First-principles data

* (11-20)-oriented Cd₂S₄TeZn₃ surface (space group R3m), film 4.1 angstroms in thickness: DFT-PBE surface energy γ 0.14 J/m^2
* (100)-oriented N₆Ti₅V surface (space group C2/m), film 18.8 angstroms in thickness: DFT-PBEsol surface energy γ 1.31 J/m^2
* (11-20)-oriented La₂SSe₂ surface (space group P-6m2), film 9.3 angstroms in thickness: PET-MAD-S 1.6 (machine-learned potential) surface energy γ 0.59 J/m^2
* (11-20)-oriented MoRu surface (space group P-6m2), film 5.5 angstroms in thickness: PET-MAD-S 1.6 (machine-learned potential) surface energy γ 2.96 J/m^2
* (100)-oriented FeB-type hafnium monosilicide surface (space group Pnma), film 3.4 angstroms in thickness: DFT (r2SCAN) surface energy γ 2.56 J/m^2
* (11-20)-oriented HfO₆Ta₂ surface (space group P-3m1), film 7.2 angstroms in thickness: MACE-MPA-0 (machine-learned potential) surface energy γ 0.36 J/m^2
* MnFe (space group Pm-3m), (110) surface, 11.6 Å film: MACE-MPA-0 (machine-learned potential) surface energy γ 2.42 J/m^2
* InGaAlP3 (space group Cm), (010) surface, 6.0 Å film: PET-OMat-S+D3(BJ) (machine-learned potential) surface energy γ 1.02 J/m^2